DFT results

Formula, Symmetry, Case, Theory, Remark, Result
CsErCdTe3, "Cmcm, #63", "fluorine atom occupying a tellurium lattice site, 8f site, fractional coordinates 0, 0.38, 0.54", r2SCAN+rVV10 with HSE06 band edges, further charges may be stable, emission width at 300 K (hole capture at charge -1) 0.46 eV
Mg2Ti3O8, P63mc, "Mg vacancy, site 2b at 1/3 2/3 0, in the growth that favours it most", r2SCAN with HSE06 band edges, -, formation energy with Fermi level in mid gap 1.98 eV
Ba5(PO4)3F, P63/m, "(11-20) surface, ending in half a plane of Ba4F2 over O, from the bulk band edges", HSE06, -, ionization potential 6.18 eV
SnS2, "Fd-3m, #227", missing tin atom, r2SCAN with HSE06 band edges, -, unpaired electrons (charge +4) 0.00; unpaired electrons (charge +2) 0.00; unpaired electrons (charge +1) 1; unpaired electrons (charge 0) 0.00; unpaired electrons (charge -2) 0.00; unpaired electrons (charge -4) 0.00